Simulation summary

1. Lu2Ru3B10 [P2/m]: DFT-PBE total magnetic moment per atom 0.00 Bohr magnetons per atom
2. Mn2PdPt [Pmmm]: DFT-r2SCAN average volume per atom 14.7 Å^3/atom
3. ThZnSbN [P4/nmm]: DFT-r2SCAN ρ 8.48 g/cm3, energy above the convex hull of competing phases -67 meV atom⁻¹, cohesive energy 4.85 eV/atom
4. Hg3S2I2 [I213]: HSE06+D3 computed Eg^dir 2.61 eV, ρ 7.11 g/cm3, energy above the convex hull of competing phases 5 meV atom⁻¹; vs experimental value: Hg3S2I2 (orthorhombic, Imma): density 7.045 g/cm³ (X-ray density)